{"formula": "CsCuMoS₄", "sg": "I4̄", "xc": "r²SCAN", "magnetic moment [μB/atom]": 0.00}
{"formula": "Ta₄W₁₈SbP", "sg": "P4mm", "xc": "r²SCAN", "magnetic moment [μB/atom]": 0.00}
{"formula": "TlScTe2", "sg": "R-3m", "xc": "r2SCAN+rVV10", "magnetic moment [μB/atom]": 0.00}
{"formula": "rock-salt ScN", "sg": "Fm3̄m", "xc": "PBEsol", "magnetic moment [μB/atom]": 0.00}
{"formula": "PbMn₄O₇(SeO₃)", "sg": "P1", "xc": "r2SCAN+U+rVV10", "remark": "the magnetic order is undecided", "magnetic moment [μB/atom]": 0.12}
{"formula": "Rb₂Th₄SbO₄(AsO₄)₅", "sg": "C2", "xc": "r²SCAN", "magnetic moment [μB/atom]": 0.00}
{"formula": "TcB₃O₈", "sg": "Pna2₁", "xc": "r2SCAN+rVV10", "magnetic moment [μB/atom]": 0.00}
{"formula": "NaGdCuGe₂₄Si₃₂P₅", "sg": "P1", "xc": "r²SCAN", "remark": "the magnetic order is undecided", "magnetic moment [μB/atom]": 0.11}
{"formula": "FeB₂", "sg": "P6₃/mmc", "xc": "r²SCAN", "magnetic moment [μB/atom]": 0.00}
{"formula": "Ti₂BN", "sg": "P6₃mc", "xc": "r²SCAN", "magnetic moment [μB/atom]": 0.00}
{"formula": "Ca4Si3B21", "sg": "Cmmm", "xc": "r²SCAN", "magnetic moment [μB/atom]": 0.00}
{"formula": "ScZrIrPtSb₂", "sg": "R3m", "xc": "HSE06", "magnetic moment [μB/atom]": 0.00}